First-principles data

SrPt4P6 (C2/c), Y substituting for Sr, 1 in 4 by optPBE-vdW → energy of substitution 0.03 eV
MgSc2MnO6 (11-20) (R-3), film 10.5 angstroms in thickness by GGA-PBEsol → highest spin magnetic moment among all atomic sites 2.496 μB
CaY2HfAs4 (P2/m), neutral V(Y) (site 1 of 2), supercell size: 32 atoms, reference: pure elements by r2SCAN meta-GGA → defect formation energy 5.87 eV
CdZnO2 (Cmc21), (010) surface, 12.6 Å film by WC (remark: doubtful: it includes the strain energy of another functional's geometry) → surface energy γ 1.34 J/m^2
LiO (C2/m), Mg(Li), 6.25% Mg doping by GGA-PBEsol → M_tot per cell 1 μB, highest spin magnetic moment among all atomic sites 0.419 μB
RuO2 (P42/mnm), (100) surface, 4.5 Å film by r2SCAN meta-GGA → surface energy γ 1.78 J/m^2
Rh4InSe8 (F-43m) by GGA-PBEsol → bulk elastic modulus 61 GPa
Sn5Ge2Si5 (P3m1), P(Si) (site 5 of 5), 1 of 15 replaced by r2SCAN meta-GGA → DOS within ~0.4 eV of EF 0.118 states/eV per atom
Ra2PbTeO6 (Fm-3m), Al(Pb), 1 of 4 replaced by PET-MAD-S 1.6+D3(BJ) (machine-learned potential) → energy of substitution -1.16 eV
BaCaZn (I4mm) by DFT-LDA (remark: without LO-TO splitting) → highest optical phonon frequency at Γ 161 cm-1
TiCoGe (P31m), Mo substituting for Ge (next to 3 Co and 6 Ti), 1 in 9 by HSE06 hybrid DFT → DOS within ~0.4 eV of EF 0.383 states/eV per atom, DOS spin polarization near EF 7.18 %, M_tot per cell 11.5 μB, highest spin magnetic moment among all atomic sites 1.701 μB
TiCo (100) (Pnma), film 5.2 angstroms in thickness by MACE-MPA-0 (machine-learned potential) → surface energy γ 2.26 J/m^2
Al2PAs (P-4m2), neutral V(As), supercell size: 32 atoms by HSE06 hybrid DFT → theoretical largest energy gap near the Fermi level 0.571 eV, theoretical E_gap (HOMO-LUMO) 0.328 eV, M_tot per cell 0.999 μB, highest spin magnetic moment among all atomic sites 0.042 μB
SrLaAsS (11-20) (R3m), film 8.6 angstroms in thickness by MACE-MPA-0+D3(BJ) (machine-learned potential) → surface energy γ 1.13 J/m^2
RuCu5 (C2/m) by GGA-PBEsol → DOS within ~0.4 eV of EF 0.531 states/eV per atom
BaAg (010) (Pnma), film 7.3 angstroms in thickness by r2SCAN meta-GGA → DOS within ~0.2 eV of EF 0.693 states/eV per atom
RhBiSe (001) (P2_13), film 9.4 angstroms in thickness by GGA-PBEsol → WF 4.63 eV
LaAl2Si2 (I4/mmm) by GGA-PBEsol → DOS within ~0.4 eV of EF 0.526 states/eV per atom
Hf3ZrS2Se6 (P3m1), Br(S) (site 1 of 2), 1 of 8 replaced by DFT-LDA (remark: doubtful: it includes the strain energy of another functional's geometry) → energy of substitution 0.06 eV
CsKV2N4 (I-4m2) by DD-PBE0 → theoretical E_gap 0.83 eV
YRh6Si4 (P-6m2), neutral Rh vacancy (4-fold site), 33-atom cell, from the pure elements by GGA-PBEsol → defect formation energy 2.16 eV
TmFe2Si2 (I4/mmm) by LDA+U → magnetic moment per atom 0.41 μB per atom
Li2SiTeO6 (R3), Nb substituting for Te, 1 in 7 by HSE06 hybrid DFT → theoretical largest energy gap near the Fermi level 4.834 eV, theoretical E_gap (HOMO-LUMO) 0.713 eV, M_tot per cell 1 μB, highest spin magnetic moment among all atomic sites 0.184 μB
InSiTe3, atomically thin sheet by SCAN+rVV10 → theoretical largest energy gap near the Fermi level 1.047 eV, theoretical E_gap (HOMO-LUMO) 1.047 eV